r2SCAN (on a learned potential's structures, which DFT didn't relax again where its forces were small, with any size correction from that potential's own relaxations) run on Ga₂O₄Zn spinel finished: O vacancy migration barrier = 1.24 eV
r2SCAN (on a learned potential's structures, which DFT didn't relax again where its forces were small, with any size correction from that potential's own relaxations) run on rhombohedral CaO₄U, ion: O, by: vacancy, directions: 1 finished: O vacancy migration barrier = 0.21 eV
r2SCAN (on a learned potential's structures, which DFT didn't relax again where its forces were small, with any size correction from that potential's own relaxations) run on Ruddlesden-Popper Ba₂O₄Zr (I4/mmm), ion: O, by: vacancy, directions: 1 finished: O vacancy migration barrier = 0.78 eV